Simulation summary

| crystal | space group | theory | average distance from the Pd site to its 4 nearest neighbors [angstrom] |
|---|---|---|---|
| Ta₂PdTe₅Se | Cm | r2SCAN+rVV10 | 2.629 |
| TiWPd2Si2 | P21/m | DFT (r2SCAN) | 2.424 |